DFT results

formula	case	functional	remark	core-level Zn 2p binding-energy shift (relative to its element's mean in the defect-free film) [eV]
amorphous indium gallium zinc oxide with an atomic ratio of In:Ga:Zn = 2:1:3	Zn atom (neighbours O at 1.98, 2.04, 2.05 and 2.07 Å; nearest metal Ga at 2.86 Å; 2.27 Å from the defect) at an O vacancy (charge +2; the missing O was bonded to 1 In, 1 Ga and 2 Zn; nearest metals Zn at 2.1 Å, Zn at 2.3 Å, In at 2.4 Å, Ga at 2.4 Å and Zn at 3.3 Å)	HSE06 ΔSCF on r2SCAN geometries	not checked against measurements; a learned potential made the glass; without the cell's charged background, about 0.2 eV higher per unit of positive charge	0.65